Computed values

DFT-PBEsol run on HgCd2S3 (P1), Cu_{Hg} center, 1/6 substitution (remark: doubtful) finished: total spin moment m_s of the cell = 0.338 μB, largest local magnetic moment (spin contribution) = 0.104 μB
DFT-r2SCAN run on B4P3Sb (Amm2), V_{P}^0 center (site 1 of 2), supercell of 64 atoms (remark: doubtful: the moment doesn't fit the electron count, so bands are partly filled on this k-mesh) finished: total spin moment m_s of the cell = 0.500 μB, largest local magnetic moment (spin contribution) = 0.099 μB